Calculated properties

- silanol-terminated SiO2(101) in the α-cristobalite structure, αOH = 4.9 OH/nm² (single silanols only), reaction O-Co(iPr-amd)* + H2O → O-Co(OH)* + HiPr-amd (co-reactant's ligand exchange; following O-H* + Co(iPr-amd)2 → O-Co(iPr-amd)* + HiPr-amd; the grafted Co is bonded to one O and one OH of the surface; iPr-amd = N,N'-diisopropylacetamidinato), cell cross-section 1.63 nm² parallel to the surface: ωB97M-V//r2SCAN+rVV10 (remark: r2SCAN+rVV10 missed its lab check on barriers; a lower path may exist; the reference surface isn't in its lowest form; the reference surface relaxed to a lower form) activation barrier (from the adsorbed state) 0.30 eV, transition-state energy (relative to the separated reactants) -0.45 eV, reverse barrier (from the adsorbed products) 0.43 eV, overall barrier (largest rise from any state to a later one, desorption included) 1.96 eV